The band of the N-C stretch of CH2 bonded to C and N (mixed with the rock of CH3 bonded to C; C-C stretch of CH3 bonded to C; the 3rd highest in wavenumber of 3 such; one mode per cell) at the reacting site before the step O-H* + O-Hf(NEtMe)3* → (O)2Hf(NEtMe)2* + HNEtMe (earlier: Hf(NEtMe)4 binds at O-H and loses NEtMe as HNEtMe) on amorphous SiO2 surface model (OH coverage = 4.1 nm⁻²) (simulation cell of 1.5 nm²) was studied in r²SCAN+rVV10 (remark: one small patch, and a learned potential made the glass), where its mean length of the stretching bonds equals 1.463 Å, its Cartesian force constant between the bond's two atoms (along the bond) equals 18.2 eV/Å² and its share of the named motion in the band equals 24 %.
Within r²SCAN+rVV10, the band of the Ge-Si stretch of Si bonded to three Cl and Ge (mixed with the symmetric Si-Cl stretch of Cl bonded to Si; skeletal bend at Si bonded to three Cl and Ge; one mode per cell) at the reacting site after the step SiCl2(g) + Cl* → SiCl3* (at a surface Ge atom next to Si) on Cl/Si(001)-(2×1) (simulation cell of 2.4 nm²) (remark: the product may have lower forms) is found to have a mean length of the stretching bonds of 2.391 Å, a Cartesian force constant between the bond's two atoms (along the bond) of 8.3 eV/Å² and a share of the named motion in the band of 40 %.